Calculated properties

| Formula | Functional | Remark | Valence offset (film less substrate) [eV] | Conduction offset (film less substrate) [eV] |
|---|---|---|---|---|
| orthorhombic ZnSiN2(100)/tetragonal CaCrO4(110) interface | r²SCAN+rVV10 with HSE06 band edges | - | 1.86 | 3.18 |
| orthorhombic Ca3GeO(121)/cubic CaF2(110) interface | r²SCAN+rVV10 with HSE06 band edges | - | 7.79 | -1.09 |
| rhombohedral Al4C3(0001)/hexagonal CaIn2P2(0001) interface | r²SCAN+rVV10 with HSE06 band edges | - | -1.78 | -0.783 |
| cubic CdSe(110)/rhombohedral GeTe(11-20) interface, fit 2 | r²SCAN+rVV10 with HSE06 band edges | - | -1.06 | -0.374 |
| monoclinic ZnWO4(110)/trigonal Se(10-10) interface | r²SCAN+rVV10 with HSE06 band edges | - | -3.29 | -0.518 |
| orthorhombic Ca2SnO4(010)/tetragonal CuInSe2(101) interface | r²SCAN+rVV10 with HSE06 band edges | - | -2.60 | 1.14 |
| P312 SrGeTeO6(0001) on R-3 CaPtF6(01-12) | r²SCAN+rVV10 with HSE06 band edges | - | 2.76 | 3.36 |
| Pm-3m TlBr(110) on F-43m ZnSe(110) | r²SCAN+rVV10 with HSE06 band edges | - | -0.846 | -1.34 |
| tetragonal SnO2(100)/cubic NaF(100) interface | r²SCAN+rVV10 with HSE06 band edges | - | 1.82 | -4.16 |
| orthorhombic SrCaGe(100)/rhombohedral NaHoS2(0001) interface | r²SCAN+rVV10 with HSE06 band edges | 4f levels left out | 2.69 | 0.437 |
| trigonal Tm2O2S(0001)/hexagonal ZnO(0001)A interface | r²SCAN+rVV10 with HSE06 band edges | 4f levels left out | 0.704 | 2.31 |
| orthorhombic PrScO3(100)/tetragonal Si3Ge(112) [diamond structure (110)] interface | r²SCAN+rVV10 with HSE06 band edges | 4f levels left out | -3.64 | 1.60 |